Computed values

According to r2SCAN, Ni2HfGe2 (I4/mmm) has a DOS near EF (about ±0.2 eV) of 0.528 states/eV per atom, an orientationally averaged unscreened plasma frequency of 5.188 eV, a ħω_p,ab of 4.485 eV, a free-carrier plasma energy in the c direction of 6.364 eV, a direction-averaged ρλ of 10.54 10⁻¹⁶ Ω m² and a basal-plane ρλ of 12.91 10⁻¹⁶ Ω m².
At the AM05 level, MoAu4 (R-3m) shows a DOS near EF (about ±0.2 eV) of 0.580 states/eV per atom.
At the PBEsol level, ordered Zn0.25Cd0.75Te (Pmm2) shows a transverse elastic wave velocity in the polycrystal of 1.656 km s⁻¹ and a θD^el of 173.4 K.
According to r2SCAN+D3(BJ), TeSe3O8 (Ama2) has a max. Γ phonon freq. (computed cell) of 910.2 cm-1.